Compound  Space group  Case  Theory  Remark  Result
NbSnZr  I4/mmm  -  r²SCAN+D3(BJ)-ATM  -  density of states within about 0.2 eV of the Fermi level 0.518 states/eV per atom
BPd6Zn2  -  (111) film, ca. 9 Å thick, in the ordered crystal's own setting  HSE06  doubtful  density of states within about 0.2 eV of the Fermi level 0.179 states/eV per atom
Ag3Au8Sr  Cm  Li_Ag (next to 3 Ag, 12 Au and 1 Sr), 1 out of 9  PBEsol  -  substitution energy -1.07 eV
O9RuSr3Ti2  P-3m1  -  r²SCAN+rVV10  -  density of states within about 0.4 eV of the Fermi level 0.150 states/eV per atom; spin polarisation near the Fermi level -97.89 %; largest spin moment on one atom 1.245 μB
CdS3SeZn3  Pmm2  V_Zn× (site 3 of 3), periodic cell with 32 atoms  r2SCAN  doubtful: the moment doesn't fit the electron count, so bands are partly filled on this k-mesh  net spin moment of the cell 1.737 μB; largest spin moment on one atom 0.212 μB
Ga5InS6  P3m1  -  HSE06+D3(BJ)  -  computed widest gap near the Fermi level 2.215 eV; computed gap between filled and empty levels 2.215 eV
Al3Ga2In2N7  Cm  Ga_Al× (site 1 of 3), 28-atom supercell, elemental reference states  LDA  doubtful: it includes the strain energy of another functional's geometry  formation energy 1.88 eV
S8Ta2VW  P-6m2  -  rVV10  -  spin polarisation near the Fermi level -12.89 %; largest spin moment on one atom 0.864 μB
D019 Ti3Sn  P63/mmc  (10-10) surface, 15.2 Å film  BEEF-vdW  -  work function 4.41 eV
γ-TiAl  P4/mmm  -  r²SCAN+rVV10  -  density of states within about 0.4 eV of the Fermi level 0.820 states/eV per atom
As2O3  -  Si_As (site 2 of 2) in a sheet, 1 out of 8  r2SCAN  -  net spin moment of the cell 1 μB; largest spin moment on one atom 0.137 μB
NiPt3  R-3m  -  SevenNet-l3i5 (machine-learned potential)  -  volume 14.5 Å³/atom